* Sr2OTe (space group P4/nmm), P_Te defect, 1 of 8 replaced: r²SCAN+rVV10 (remark: doubtful: differences from other cells or methods may come from unequal k-meshes, smearings or other settings) largest spin moment on one atom 0.668 μB